Calculated properties

Calculations on ScSbO4 [I-4m2] with PBEsol, quasi-harmonic to first order yield a mean linear thermal expansion at 300 K by PBEsol of 2.6 10⁻⁶/K, a mean linear thermal expansion from 300 to 1000 K by PBEsol of 4.0 10⁻⁶/K, a mean Grüneisen parameter at 300 K by PBEsol of 0.51 and a thermal pressure coefficient at 300 K by PBEsol of 1.17 MPa/K.